Simulation summary

Q: What does TASK give for the C interstitial near the SiO$_2$/4H-SiC(11$\bar{2}$0) interface (0.9 Å into the 4H-SiC from interface 1, bonded to 1 C + 2 Si at charge +2, bonded to 1 C + 3 Si at charge -2) (remark: one site in one model; a lower state of another sort isn't counted; the defect moves or rebonds away from this site; the same calculation in HSE06 missed its lab check)?
A: The Fermi level above the 4H-SiC VBM at which charge states +1 and 0 have equal formation energy is 0.59 eV.